First-principles data

Ta₂OsAu (P4/nmm) was studied in r2SCAN, where its ρ_calc equals 18.39 g/cm3, its cohesive energy equals 7.09 eV per atom and its D(EF) equals 0.652 per eV per atom.
Within r2SCAN, Ca₉Re₁₀O₄₀ (I4̄) is found to have a ρ_calc of 6.05 g/cm3, an energy relative to the most stable decomposition products of 17 meV/atom, a cohesive energy of 5.83 eV per atom and a D(EF) of 0.22 per eV per atom.
Mo₁₉FeSi₄₀ (C222) was studied in r2SCAN, where its ρ_calc equals 6.26 g/cm3, its energy relative to the most stable decomposition products equals 53 meV/atom, its cohesive energy equals 5.38 eV per atom and its D(EF) equals 0.12 per eV per atom.
Within r2SCAN, Ta2NbW4Re2 (I4/mmm) is found to have a ρ_calc of 17.74 g/cm3, a cohesive energy of 7.95 eV per atom and a D(EF) of 0.224 per eV per atom.
Pt2Ag2B (P4/mbm) was studied in r2SCAN, where its ρ_calc equals 13.37 g/cm3, its energy relative to the most stable decomposition products equals -17 meV/atom, its cohesive energy equals 4.85 eV per atom and its D(EF) equals 0.13 per eV per atom.
ZnAl₂SnSb₄ (I4̄) was studied in r2SCAN+rVV10, where its ρ_calc equals 5.00 g/cm3, its energy relative to the most stable decomposition products equals 4 meV/atom and its cohesive energy equals 3.13 eV per atom.
LiIrSi2 (Cmcm) was studied in r2SCAN, where its ρ_calc equals 7.41 g/cm3, its cohesive energy equals 5.05 eV per atom and its D(EF) equals 0.307 per eV per atom.
Within r2SCAN, Hf₂Au₂H (P4̄m2) is found to have a ρ_calc of 15.80 g/cm3, a cohesive energy of 4.97 eV per atom and a D(EF) of 0.226 per eV per atom.